DFT results

Mo5Ta4 (space group No. 139) by r2SCAN → mean Bader effective charge Q_B of Ta 0.33 e, mean Bader effective charge Q_B of Mo -0.26 e
RuNiS4 (space group No. 14) by r2SCAN → first-neighbor distance r(S–S) 2.09 Å, nearest-neighbour Ru–S distance 2.36 Å, nearest-neighbour Ni–S distance 2.39 Å